Computed values

Compound & Space group & System & Functional & Remark & Result \\
\hline
C12H16NiO2S8 & P-1 & - & vdW-DF3-opt2 & - & electron effective mass 2.47 mₑ \\
Hf4GaO8 & F-43m, No. 216 & - & GGA-PBEsol & - & bulk elastic modulus 115 GPa \\
Cu2Pd2In3Sn & Pmm2, No. 25 & - & MS-PBEl & - & density of states within about 0.2 eV of the Fermi energy 0.357 states/eV per atom \\
Cu5Si & C2/m, No. 12 & on the lattice of Cu5Ge & r2SCAN meta-GGA & - & calculated band gap E_g 0.00 eV \\
Y2NiZn & P4/mmm & - & r2SCAN meta-GGA & - & average volume per atom 20.8 A^3/atom \\
MgCrF5 & C2/c & spins up-up-down-down & DFT-LDA & - & highest spin magnetic moment among all atomic sites 2.662 Bohr magnetons; energy relative to the ferromagnetically initialized state 1.861 meV per Cr atom \\
BeHg3S2Te2 & R3m & on the lattice of BeCd3S2Te2 & GGA-PBEsol & - & Voigt–Reuss–Hill shear modulus 14.78 GPa; polycrystalline Young's modulus (Hill) 40.76 GPa; C11 78.01 GPa; C12 41.17 GPa; C13 41.79 GPa; C33 105.7 GPa \\
SrMnF6 & P312, No. 149 & - & GGA-PBEsol & - & shear sound speed (polycrystalline) 1.923 km/s; Debye temperature (elastic) 259.5 K \\
TiCoCu & I4mm, No. 107 & at 5 GPa & r2SCAN meta-GGA & - & net magnetic moment μ 0.22 Bohr magnetons per atom \\
Fr2KScCl6 & Fm-3m, No. 225 & - & AK13 & - & median energy of optical excitations 13.40 eV \\
C2H6S6 & P21/c, No. 14 & - & DFT-LDA & - & hole effective mass m_h* harmonically averaged over directions 2.841 mₑ \\
C3H5ClN2Se & P21/c, No. 14 & - & rVV10 & doubtful & hole effective mass m_h* harmonically averaged over directions 3.492 mₑ \\